Formula; Symmetry; Case; Functional; Remark; Result
monoclinic Sr₂PtTeO₆; C2/m; -; DFT (PBEsol); -; mean electron effective mass 0.71 electron masses
monoclinic PbBr₃; C2/m; -; HLE16; -; computed band gap 2.09 eV
tetragonal NOClF₄; I4cm; under 4.5 GPa; r²SCAN+D3(BJ); -; "density 2.754 g/cm³; mean distance to the nearest neighbour 1.585 Å; shortest distance from Cl to its first shell of neighbours 1.731 Å; longest distance from Cl to its first shell of neighbours 1.875 Å; change in volume -12.68 %"
B20 NiSi; -; uniaxial [111] strain of -2.4%; HSE06 hybrid DFT; -; "density of states within about 0.2 eV of the Fermi level 0.235 states/eV per atom; energy relative to the unstrained cell 4.444 meV/atom; uniaxial stress, positive in tension -4.654 GPa"
rhombohedral Y₃AlN₄; R3̄m; fixed Sc₃AlN₄ cell; r2SCAN meta-GGA; -; "mean distance to the nearest neighbour 2.179 Å; mean distance from the Y site to its 6 nearest neighbours 2.254 Å"
tetragonal Cd₂AgAlTe₄; I4̄2m; -; PET-OMAD-S (machine-learned potential); -; bulk modulus 44 GPa
rhombohedral NaLi₂Sb; R3m; -; DFT (PBEsol); -; volume 24.5 Å³ per atom
cubic BaSrSn; F4̄3m; -; vdW-DF2; doubtful; hole mass (harmonic mean over directions) 0.516 m_e
hexagonal TaRhPt; P6₃/mmc; -; r2SCAN meta-GGA; without LO-TO splitting; highest zone-center phonon frequency 220 cm⁻¹
rhombohedral CrMo₃Ru₂; R3̄m; (112̄0) in-plane biaxial strain of +2.4%, no out-of-plane cell relaxation; vdW-DF2; doubtful; density of states within about 0.2 eV of the Fermi level 0.861 states/eV per atom
BaCuAs; P-6m2; -; AM05; -; lowest optical phonon at the zone centre (negative if imaginary) 105.2 cm⁻¹
monoclinic Fr₂Tl₂I₃Br; Pm; +2% axial strain along [001] at fixed cross-section; LC-ωPBE; -; computed smallest direct gap 8.447 eV
cubic TiS₂; -; -; PBEsol+DMFT; -; "largest lasting moment of a d shell in the paramagnet 0.000 μB; largest instantaneous moment of a d shell 1.435 μB"
trigonal MgCd₂Zn₃Se₆; P3m1; -; DFT (PBEsol); -; formation energy -0.70 eV per atom
tetragonal CrIrAu₂; P4/mmm; -; DFT-LDA; doubtful: it includes the strain energy of another functional's geometry; energy of mixing from CrIr3 and CrAu3 in the Pm-3m structure 215.3 meV/atom
trigonal In₄B₂As₃Sb₃; P3m1; -; DFT (PBEsol); -; "elastic constant C33 121.7 GPa; elastic constant C44 19.40 GPa; Poisson's ratio (Hill average) 0.379; Vickers hardness (empirical estimate) 2.135 GPa; longitudinal speed of sound in a polycrystal 3.573 km/s; transverse speed of sound in a polycrystal 1.578 km/s"
monoclinic ZrTeS₄; P2/m; +5.4% [100]/[010] shear strain; r2SCAN meta-GGA; -; computed band gap 1.20 eV
monoclinic ordered CdAs₀.₇₅P₁.₂₅; P2; -; r2SCAN meta-GGA; -; "shear modulus (Hill average) 26.14 GPa; Young's modulus (Hill average) 66.68 GPa; highest zone-centre vibration of the computed cell 437.6 cm⁻¹; energy of mixing from CdAs2 and CdP2 in the I4122 structure 18.03 meV/atom; Poisson's ratio (Hill average) 0.276; longitudinal speed of sound in a polycrystal 4.158 km/s"
cubic AgCoP; F4̄3m; -; HSE06 hybrid DFT; -; computed band gap 0.00 eV
orthorhombic Ti₃AlB₄; Pmmm; -; DFT (PBEsol); -; bulk modulus 202 GPa
C54 TiGe2; Fddd; +1% biaxial strain in the (001) plane, other dimensions held; r2SCAN meta-GGA; -; "mean distance to the nearest neighbour 2.623 Å; shortest distance from Ge to its first shell of neighbours 2.623 Å; longest distance from Ge to its first shell of neighbours 2.953 Å"
monoclinic TaNb₅C₃; Cm; -; PET-OMAD-S (machine-learned potential); -; "shear modulus (Hill average) 106.0 GPa; Young's modulus (Hill average) 275.6 GPa; highest zone-centre vibration of the computed cell 641.9 cm⁻¹; energy of mixing from Nb2C and Ta2C in the P-31m structure -2.826 meV/atom; Poisson's ratio (Hill average) 0.300; longitudinal speed of sound in a polycrystal 6.373 km/s"
HfCu2; P6/mmm; -; PET-OMat-S (machine-learned potential); -; lowest optical phonon at the zone centre (negative if imaginary) 112.7 cm⁻¹
KYIn2I3Cl3; P1; -; r2SCAN meta-GGA; -; formation energy -1.62 eV per atom
monoclinic VAu₅; P2/m; (001) in-plane biaxial strain of +0.75%; HSE06 hybrid DFT; -; "density of states within about 0.4 eV of the Fermi level 0.276 states/eV per atom; largest spin moment on one atom 2.676 μB; energy relative to the unstrained cell 0.673 meV/atom; mean in-plane stress, positive in tension 0.875 GPa"
BaSr; P63/mmc; -; DFT (PBEsol); doubtful; "resistivity from phonons at 300 K (in the basal plane) 69.02 μΩ cm; resistivity from phonons at 300 K (along c) 54.53 μΩ cm; electrons' mean free path at 300 K 6.279 nm"
tetragonal SrGa₂Se₄; I422; -; DFT (PBEsol); -; "elastic constant C33 93.27 GPa; elastic constant C44 21.63 GPa; highest zone-centre vibration of the computed cell 283.0 cm⁻¹; Poisson's ratio (Hill average) 0.244; longitudinal speed of sound in a polycrystal 3.522 km/s; transverse speed of sound in a polycrystal 2.049 km/s"
PdPt5Fe2; I4/mmm; -; HSEsol; not the ground state; computed band gap 0.00 eV
monoclinic AlInSSe₂; Cc; -; DFT (PBEsol); -; formation energy -0.69 eV per atom
Y2Fe4Si3Ge; Amm2; -2.4% biaxial strain in the (001) plane; DFT (PBEsol); without LO-TO splitting; highest zone-center phonon frequency 442 cm⁻¹
hexagonal BaMg₃Te₄; P6₃/mmc; -; optB88-vdW; -; hole mass (harmonic mean over directions) 0.222 m_e
orthorhombic Sr₂CaAu; Amm2; -; PET-OMat-S (machine-learned potential); -; formation energy -0.38 eV per atom